At the DFT (r2SCAN) level, SrY$_{4}$Mg$_{5}$ (P4/mmm) shows an ω$_{p}$ of 2.82 eV, a root-mean-square Fermi velocity of 3.26 ×10⁵ m/s, a product of resistivity and mean free path of 22.3 ×10⁻¹⁶ Ω m², a minimum plasma frequency of 2.34 eV, a maximum plasma frequency of 3.03 eV and a product of bulk resistivity and mean free path (ρ$_{0λ}$) along the optimal axis of 19.4 ×10⁻¹⁶ Ω m².
According to DFT (r2SCAN), SrPb3 (Pm-3m) has an ω$_{p}$ of 4.27 eV, a root-mean-square Fermi velocity of 8.86 ×10⁵ m/s and a product of resistivity and mean free path of 25.9 ×10⁻¹⁶ Ω m².